DFT results

| Formula | Case | Method | Remark | Energy per atom relative to the bulk metal [eV] |
|---|---|---|---|---|
| Co_5 supported on CH3-passivated Si(111), every top-layer Si atom capped by a single CH3 | lowest-energy isomer identified, without surface reaction | r2SCAN+rVV10 | this method missed its lab check; may include a change of the surface itself; an atom lies within the surface; rests on an intact structure that is metastable against reacting with the surface; the reference is hcp Co, though this method puts fcc lower | 2.07 |